Computed values

a mean-field microkinetic model on RPBE//rev-vdW-DF2 (worse than guessing on published processes) gives Rh deposition on an Rh(211) substrate by thermal ALD with sequential exposures to Rh(CH2CHCH2)(CO)2 and then H2O (doses: 10 Pa for 2 s then 100 Pa for 10 s, with 5 s purges) (remark: this model missed its lab check; every site acts as a step edge in the model; the precursor already loosens a ligand as it lands; the model has no sink for the precursor's carbon, so any that stays limits growth; no sign that the precursor is stable) a highest temperature of the ALD window (scanned from 50 to 400 °C) of 400 °C. a mean-field microkinetic model on r2SCAN+rVV10//rev-vdW-DF2 (worse than guessing on published processes) predicts that thermal ALD of Ru on Ru(0001) from [RuCl2(CO)3]2, then HI, then H2 (doses: 10 Pa for 2 s then 100 Pa for 10 s then 100 Pa for 10 s, with 5 s purges) (remark: this model missed its lab check; the model has no sink for the precursor's carbon, so any that stays limits growth; no sign that the precursor is stable; near this end, the outcome rests on a by-product's vapour pressure, which is very unsure) has a highest temperature of the ALD window (scanned from 50 to 400 °C) of 375 °C.